{"compound": "H2MoO3Cl2", "space_group": "No. 31", "system": "niobium at the molybdenum position (Nb(Mo)), substitution level 1/4", "method": "rev-vdW-DF2", "energy of substitution [eV]": -0.16}
{"compound": "MgCd5SeTe5", "space_group": "No. 6", "system": "arsenic at the tellurium position (As(Te)) (site 1 of 5), substitution level 1/10", "method": "PBEsol", "energy of substitution [eV]": 1.41}